First-principles data

r2SCAN+rVV10 gives a (110)-oriented Hf5Ru4Ni surface [P4/mmm] (4.5 Å thick film) a γ_surf of 2.40 J/m^2.

r2SCAN predicts that a Zr dopant on a Ta site in TaMoCo5Pt [Amm2] (16.7% Zr-doped) has an electronic density of states near the Fermi level (within about 0.4 eV) of 0.670 states/eV per atom, a spin polarization around the Fermi energy of -11.07 %, a M_tot per cell of 21.09 μ_B and a maximum local spin moment of 1.096 μ_B.